| Formula | Space group | Theory | Remark | Result |
|---|---|---|---|---|
| monoclinic Eu1 Ge1 K1 S4 | P2_1 | revPBE | - | E_form -1.1 eV atom⁻¹ |
| covellite CuS | P6_3/mmc | r2SCAN+D3 | the same as without the splitting, since it is a metal in r²SCAN+D3 | top Γ-point phonon frequency ν_max with the long-range dipole-dipole (LO-TO) correction 461 cm^-1 |